Computed values

rVV10 run on triclinic C26H12F6P2S4 (P-1, No. 2) finished: lowest zone-centre optic mode frequency (negative when imaginary) = 17.88 cm-1
PBEsol run on tetragonal VTaSi (P4/nmm, No. 129) finished: lowest zone-centre optic mode frequency (negative when imaginary) = 106.8 cm-1
SevenNet-0 (machine-learned potential) run on trigonal Ni7PtGe4 (P-3m1, No. 164) finished: lowest zone-centre optic mode frequency (negative when imaginary) = 32.10 cm-1
PET-OMat-S (machine-learned potential) run on monoclinic Co2Fe3Mn2 (Cm, No. 8) finished: lowest zone-centre optic mode frequency (negative when imaginary) = 115.9 cm-1
EAM (force field) run on orthorhombic Mo6WTa5 (Immm, No. 71) finished: lowest zone-centre optic mode frequency (negative when imaginary) = 88.94 cm-1
rVV10 run on triclinic C5H12Cl2N4OZn (P-1, No. 2), at 6 GPa finished: lowest zone-centre optic mode frequency (negative when imaginary) = 42.90 cm-1
PET-OMAD-S+D3(BJ) (machine-learned potential) run on triclinic C8H10ClN3O (P-1, No. 2), at 1 GPa (remark: doubtful: it relaxed to a cell whose proportions differ from the given one's by over 8%) finished: lowest zone-centre optic mode frequency (negative when imaginary) = 52.29 cm-1
PBEsol run on monoclinic Zr5Sc (Cm, No. 8) finished: lowest zone-centre optic mode frequency (negative when imaginary) = 86.12 cm-1
LDA run on ScMnGa (P4/nmm) finished: lowest zone-centre optic mode frequency (negative when imaginary) = 93.05 cm-1
SevenNet-0 (machine-learned potential) run on monoclinic ScYLi2S4 (P2/m, No. 10) finished: lowest zone-centre optic mode frequency (negative when imaginary) = 84.33 cm-1
MACE-MPA-0 (machine-learned potential) run on tetragonal Co8Fe2WTa (P-4m2, No. 115) finished: lowest zone-centre optic mode frequency (negative when imaginary) = 52.08 cm-1
CHGNet 0.3.0+D3(BJ) (machine-learned potential) run on tetragonal BiInSb2O8 (I-4, No. 82) finished: lowest zone-centre optic mode frequency (negative when imaginary) = -72.52 cm-1
rVV10 run on orthorhombic AtIBr2 (Cmc21, No. 36) finished: lowest zone-centre optic mode frequency (negative when imaginary) = 21.72 cm-1
PET-OMat-S (machine-learned potential) run on tetragonal PtRuW2 (P4/mmm, No. 123) finished: lowest zone-centre optic mode frequency (negative when imaginary) = 92.33 cm-1
PBEsol run on orthorhombic PbGaPt10 (Pmmm, No. 47) finished: lowest zone-centre optic mode frequency (negative when imaginary) = 37.97 cm-1
PET-MAD-S 1.6 (machine-learned potential) run on trigonal ZnGeSb (P-3m1, No. 164) finished: lowest zone-centre optic mode frequency (negative when imaginary) = 22.61 cm-1